{"formula": "freestanding (1̄11)-oriented monoclinic Hf₀.₅Zr₀.₅O₂ (P21/c) thin film with a thickness of 6 cation layers", "case": "alternating Hf/Zr cation planes, unpassivated, 1 Ba_Hf + 1 V_O per 44 Å² surface cell, dopants in the subsurface (second) cation layer", "xc": "r2SCAN+rVV10", "remark": "this method missed its lab check", "E_seg(Ba) from mid-film, negative when favorable [eV per Ba]": -0.345}